Calculations on monoclinic CoAuBi3 (space group P21/m) (+2% (001) biaxial strain) with PET-OMat-S (machine-learned potential) yield a lowest zone-center optical phonon frequency (negative if imaginary) of 25.27 cm⁻¹.
Calculations on L12 TiAl3 (space group Pm-3m) (+1% biaxial strain in the (001) plane) with HSE06 yield a lowest zone-center optical phonon frequency (negative if imaginary) of 257.4 cm⁻¹.
Calculations on SrSnS3 (space group Pnma) with PBEsol yield a lowest zone-center optical phonon frequency (negative if imaginary) of 44.63 cm⁻¹.
Calculations on orthorhombic ScMoN3 (space group Ama2) (+1.5% (100) biaxial strain) with r2SCAN yield a lowest zone-center optical phonon frequency (negative if imaginary) of 97.99 cm⁻¹.
With PBEsol, we obtain for Be2Cd2ZnHgS6 (space group Cm) (+0.75% shear strain between [100] and [010]) a lowest zone-center optical phonon frequency (negative if imaginary) of 27.25 cm⁻¹.
Calculations on hexagonal HfSiC2 (space group P63mc) (at a pressure of 5 GPa) with PBEsol yield a lowest zone-center optical phonon frequency (negative if imaginary) of 39.57 cm⁻¹.
With PBEsol, we obtain for orthorhombic BaCaAg2Sn2 (space group Imm2) (-1.5% (100) biaxial strain) a lowest zone-center optical phonon frequency (negative if imaginary) of 53.13 cm⁻¹.
Calculations on tetragonal Ti2Nb2N3 (space group I4/mmm) with PET-OMat-S (machine-learned potential) yield a lowest zone-center optical phonon frequency (negative if imaginary) of 131.4 cm⁻¹.